| formula | symmetry | functional | calculated band gap Eg [eV] |
|---|---|---|---|
| Bi₄O₂₈RuSn₆WY₄ | No. 1 | r²SCANh | 1.29 |